Compound, Space group, Functional, Real permittivity ε′ at 633 nm, Dielectric loss factor ε″ at 633 nm wavelength
SnInPt2Ba, P21/m, r2SCAN meta-GGA, -7.6, 17
Np2AsN2, P-3m1, r2SCAN meta-GGA, 13, 16
Zn5Cu4Y2, Immm, r2SCAN meta-GGA, -13, 15
Ir3RuY2Ge4, P-4m2, r2SCAN meta-GGA, 0.34, 17